Calculated properties

Task: estimate the HSE06 hybrid DFT result for Fe on Zn's site in MgZnSe2 (P-4m2) (an ordered alloy) (remark: this method missed its lab check on levels).
Answer: ZPL position for electron capture by a center of charge +1 2.35 eV, structural relaxation energy after a defect of charge +1 captures an electron 0.32 eV, average vibrational quantum for electron capture by a centre of charge +1 30 meV, lower bound to the Huang-Rhys S factor for electron capture at a centre in charge state +1 10.6, classical barrier for nonradiative electron capture in the +1 charge state 3.19 eV and photoluminescence peak energy for radiative recombination of a conduction-band electron with the defect in charge state +1 2.03 eV

Task: estimate the DD-RSH-CAM result for Ti(Al) in ordered In0.5Al0.5P (P-4m2) (remark: this method missed its lab check on levels).
Answer: zero-phonon line for hole capture in charge state -1 1.69 eV, relaxation energy for hole capture in charge state -1 0.17 eV, average phonon energy ⟨ħω⟩ for hole trapping at a defect of charge -1 37 meV, HR factor S, lower limit (h⁺ capture, charge state -1) 4.6, classical NMP hole-capture barrier (initial charge state -1) 3.39 eV and emission peak energy for radiative hole capture in charge state -1 1.52 eV

Q: What does DD-RSH-CAM give for Ti(Zn) in inverse spinel Zn2SnO4 (P4122) (on the 4a site with 6 O neighbours at a mean 2.13 Å) (remark: this method missed its lab check on levels)?
A: The zero-phonon line for hole capture in charge state +1 is 3.57 eV, the relaxation energy for hole capture in charge state +1 is 1.17 eV, the average phonon energy ⟨ħω⟩ for hole trapping at a defect of charge +1 is 72 meV, the HR factor S, lower limit (h⁺ capture, charge state +1) is 16.3, the classical NMP hole-capture barrier (initial charge state +1) is 1.23 eV and the emission peak energy for radiative hole capture in charge state +1 is 2.40 eV.

Task: estimate the DD-RSH-CAM result for Pd(i) in zincblende CdTe (F-43m) (remark: a lower state may be missing; this method missed its lab check on levels).
Answer: ZPL position for electron capture by a center of charge +1 1.54 eV, structural relaxation energy after a defect of charge +1 captures an electron 0.23 eV, average vibrational quantum for electron capture by a centre of charge +1 15 meV, lower bound to the Huang-Rhys S factor for electron capture at a centre in charge state +1 15.0, classical barrier for nonradiative electron capture in the +1 charge state 1.92 eV and photoluminescence peak energy for radiative recombination of a conduction-band electron with the defect in charge state +1 1.32 eV

Task: estimate the r²SCAN+rVV10 with HSE06 band edges result for Fe(Al) in ordered Ga0.5Al0.5Sb (P-4m2) (an ordered alloy) (remark: this method missed its lab check on levels).
Answer: ZPL position for electron capture by a center of charge 0 0.58 eV, structural relaxation energy after a defect of charge 0 captures an electron 0.07 eV and PL FWHM (300 K, electron capture, initial charge 0) 0.14 eV

Q: What does r²SCAN with HSE06 band edges give for Au(i) in ordered Mg0.5Zn0.5O (Pmc21) (an ordered alloy) (remark: a lower state may be missing; an unsure finite-size correction)?
A: The ZPL position for electron capture by a center of charge +2 is 3.38 eV, the structural relaxation energy after a defect of charge +2 captures an electron is 0.85 eV and the PL FWHM (300 K, electron capture, initial charge +2) is 0.54 eV.

Task: estimate the r²SCAN+rVV10 with HSE06 band edges result for Er on Sb's site in stibnite Sb2S3 (Pnma) (on the 4c site with 5 S neighbours at a mean 2.70 Å).
Answer: zero-phonon line for hole capture in charge state -2 1.20 eV, relaxation energy for hole capture in charge state -2 0.49 eV, average phonon energy ⟨ħω⟩ for hole trapping at a defect of charge -2 15 meV, HR factor S, lower limit (h⁺ capture, charge state -2) 33.2, classical NMP hole-capture barrier (initial charge state -2) 0.26 eV and emission linewidth at room temperature for hole capture by the -2 charge state 0.38 eV

Q: What does DD-RSH-CAM give for Ag(i) in rhombohedral LiNbO3 (R3c) (remark: a lower state may be missing; a charge may not be stable; the guest may have taken a host atom's site; this method missed its lab check on levels)?
A: The ZPL position for electron capture by a center of charge +2 is 3.94 eV, the structural relaxation energy after a defect of charge +2 captures an electron is 1.42 eV, the average vibrational quantum for electron capture by a centre of charge +2 is 59 meV, the lower bound to the Huang-Rhys S factor for electron capture at a centre in charge state +2 is 23.9, the classical barrier for nonradiative electron capture in the +2 charge state is 1.12 eV and the photoluminescence peak energy for radiative recombination of a conduction-band electron with the defect in charge state +2 is 2.52 eV.

Task: estimate the HSE06 hybrid DFT result for Re(Mg) in ordered Mg0.75Cd0.25Te (P-43m) (an ordered alloy).
Answer: ZPL position for electron capture by a center of charge +1 1.73 eV, structural relaxation energy after a defect of charge +1 captures an electron 0.43 eV, average vibrational quantum for electron capture by a centre of charge +1 18 meV, lower bound to the Huang-Rhys S factor for electron capture at a centre in charge state +1 23.4, classical barrier for nonradiative electron capture in the +1 charge state 1.00 eV and photoluminescence peak energy for radiative recombination of a conduction-band electron with the defect in charge state +1 1.30 eV

Task: estimate the DD-RSH-CAM result for Sr on Sc's site in ScAl7N8 (Cm) (an ordered alloy) (remark: this method missed its lab check on levels).
Answer: ZPL position for electron capture by a center of charge 0 3.74 eV, structural relaxation energy after a defect of charge 0 captures an electron 0.93 eV, average vibrational quantum for electron capture by a centre of charge 0 73 meV, lower bound to the Huang-Rhys S factor for electron capture at a centre in charge state 0 12.7, classical barrier for nonradiative electron capture in the 0 charge state 2.13 eV and photoluminescence peak energy for radiative recombination of a conduction-band electron with the defect in charge state 0 2.81 eV

Task: estimate the DD-RSH-CAM result for interstitial Co in ceria (CeO2) (Fm-3m) (remark: a lower state may be missing; this method missed its lab check on levels).
Answer: zero-phonon line for hole capture in charge state +1 4.31 eV, relaxation energy for hole capture in charge state +1 0.83 eV, average phonon energy ⟨ħω⟩ for hole trapping at a defect of charge +1 60 meV, HR factor S, lower limit (h⁺ capture, charge state +1) 13.9, classical NMP hole-capture barrier (initial charge state +1) 3.67 eV and emission peak energy for radiative hole capture in charge state +1 3.48 eV

Task: estimate the r²SCAN with HSE06 band edges result for Ar(i) in ordered Hf0.5Zr0.5O2 (P-1) (an ordered alloy) (remark: the carriers may be the host's own; a lower state may be missing).
Answer: ZPL position for electron capture by a center of charge +2 3.55 eV

Q: What does r²SCAN with HSE06 band edges give for F(i) in ordered AlSb0.125As0.875 (F-43m) (an ordered alloy) (remark: a lower state may be missing)?
A: The ZPL position for electron capture by a center of charge 0 is 1.48 eV, the structural relaxation energy after a defect of charge 0 captures an electron is 0.11 eV, the average vibrational quantum for electron capture by a centre of charge 0 is 38 meV, the lower bound to the Huang-Rhys S factor for electron capture at a centre in charge state 0 is 3.0, the classical barrier for nonradiative electron capture in the 0 charge state is 4.18 eV and the PL FWHM (300 K, electron capture, initial charge 0) is 0.19 eV.

Q: What does HSE06 hybrid DFT give for Pb(Zn) in zincblende ZnSe?
A: The ZPL position for electron capture by a center of charge +1 is 1.44 eV, the structural relaxation energy after a defect of charge +1 captures an electron is 0.34 eV, the average vibrational quantum for electron capture by a centre of charge +1 is 23 meV, the lower bound to the Huang-Rhys S factor for electron capture at a centre in charge state +1 is 14.8, the classical barrier for nonradiative electron capture in the +1 charge state is 0.88 eV and the photoluminescence peak energy for radiative recombination of a conduction-band electron with the defect in charge state +1 is 1.10 eV.

Task: estimate the HSE06 hybrid DFT result for Pt(Mg) in ordered Mg0.125Zn0.875Se (F-43m) (an ordered alloy).
Answer: zero-phonon line for hole capture in charge state -1 1.73 eV, relaxation energy for hole capture in charge state -1 0.23 eV, average phonon energy ⟨ħω⟩ for hole trapping at a defect of charge -1 22 meV, HR factor S, lower limit (h⁺ capture, charge state -1) 10.7, classical NMP hole-capture barrier (initial charge state -1) 2.39 eV and emission peak energy for radiative hole capture in charge state -1 1.49 eV

Task: estimate the HSE06 hybrid DFT result for Pt(Ga) in luzonite Ga0.75Al0.25As (P-43m) (an ordered alloy).
Answer: ZPL position for electron capture by a center of charge 0 0.87 eV, structural relaxation energy after a defect of charge 0 captures an electron 0.18 eV, average vibrational quantum for electron capture by a centre of charge 0 23 meV, lower bound to the Huang-Rhys S factor for electron capture at a centre in charge state 0 7.5, classical barrier for nonradiative electron capture in the 0 charge state 0.68 eV and photoluminescence peak energy for radiative recombination of a conduction-band electron with the defect in charge state 0 0.70 eV

Q: What does HSE06 hybrid DFT give for Sc(Y) in rhombohedral YOF (R-3m) (remark: a charge may not be stable; the carriers may be the host's own)?
A: The zero-phonon line for hole capture in charge state -1 is 6.21 eV, the relaxation energy for hole capture in charge state -1 is 1.28 eV, the average phonon energy ⟨ħω⟩ for hole trapping at a defect of charge -1 is 61 meV, the HR factor S, lower limit (h⁺ capture, charge state -1) is 21.0, the classical NMP hole-capture barrier (initial charge state -1) is 4.76 eV and the emission peak energy for radiative hole capture in charge state -1 is 4.93 eV.

Task: estimate the HSE06 hybrid DFT result for Sr on Ga's site in GaAl7N8 (Cm) (an ordered alloy) (remark: a lower state may be missing; not checked against measurements).
Answer: ZPL position for electron capture by a center of charge 0 3.88 eV, structural relaxation energy after a defect of charge 0 captures an electron 0.82 eV, average vibrational quantum for electron capture by a centre of charge 0 73 meV, lower bound to the Huang-Rhys S factor for electron capture at a centre in charge state 0 11.2, classical barrier for nonradiative electron capture in the 0 charge state 2.86 eV and photoluminescence peak energy for radiative recombination of a conduction-band electron with the defect in charge state 0 3.06 eV

Q: What does HSE06 hybrid DFT give for Bi(In) in ordered In0.25Al0.75P (P-43m) (an ordered alloy)?
A: The zero-phonon line for hole capture in charge state 0 is 1.25 eV, the relaxation energy for hole capture in charge state 0 is 0.16 eV, the average phonon energy ⟨ħω⟩ for hole trapping at a defect of charge 0 is 43 meV, the HR factor S, lower limit (h⁺ capture, charge state 0) is 3.8, the classical NMP hole-capture barrier (initial charge state 0) is 1.82 eV and the emission peak energy for radiative hole capture in charge state 0 is 1.09 eV.

Q: What does r²SCAN+rVV10 with HSE06 band edges give for Ni(i) in galena (PbS) (remark: a lower state may be missing; this method missed its lab check on levels)?
A: The ZPL position for electron capture by a center of charge +1 is 0.45 eV, the structural relaxation energy after a defect of charge +1 captures an electron is 0.33 eV, the average vibrational quantum for electron capture by a centre of charge +1 is 15 meV and the classical barrier for nonradiative electron capture in the +1 charge state is 0.01 eV.

Task: estimate the HSE06 hybrid DFT result for Nb(Al) in Al3 N4 Y1 (Cm) (an ordered alloy, on the 2a site with 4 N neighbours at a mean 1.95 Å).
Answer: zero-phonon line for hole capture in charge state +1 2.43 eV, relaxation energy for hole capture in charge state +1 0.79 eV, average phonon energy ⟨ħω⟩ for hole trapping at a defect of charge +1 77 meV, HR factor S, lower limit (h⁺ capture, charge state +1) 10.3, classical NMP hole-capture barrier (initial charge state +1) 0.84 eV and emission peak energy for radiative hole capture in charge state +1 1.63 eV

Q: What does HSE06 hybrid DFT give for Er on Ge's site in rutile GeO2 (P42/mnm) (remark: not checked against measurements)?
A: The ZPL position for electron capture by a center of charge 0 is 3.46 eV, the structural relaxation energy after a defect of charge 0 captures an electron is 1.31 eV, the average vibrational quantum for electron capture by a centre of charge 0 is 59 meV, the lower bound to the Huang-Rhys S factor for electron capture at a centre in charge state 0 is 22.3, the classical barrier for nonradiative electron capture in the 0 charge state is 0.89 eV and the photoluminescence peak energy for radiative recombination of a conduction-band electron with the defect in charge state 0 is 2.15 eV.

Task: estimate the r²SCAN with HSE06 band edges result for C(Ga) in ordered Ga0.875Al0.125As (F-43m) (an ordered alloy, on the 4a site with 4 As neighbours at a mean 2.46 Å) (remark: this method missed its lab check on levels).
Answer: zero-phonon line for hole capture in charge state 0 0.98 eV, relaxation energy for hole capture in charge state 0 0.08 eV and emission linewidth at room temperature for hole capture by the 0 charge state 0.15 eV

Task: estimate the HSE06 hybrid DFT result for Ca(Al) in rhombohedral AlF3 (remark: not checked against measurements).
Answer: ZPL position for electron capture by a center of charge 0 9.30 eV, structural relaxation energy after a defect of charge 0 captures an electron 2.67 eV, average vibrational quantum for electron capture by a centre of charge 0 70 meV, lower bound to the Huang-Rhys S factor for electron capture at a centre in charge state 0 38.2, classical barrier for nonradiative electron capture in the 0 charge state 4.12 eV and photoluminescence peak energy for radiative recombination of a conduction-band electron with the defect in charge state 0 6.63 eV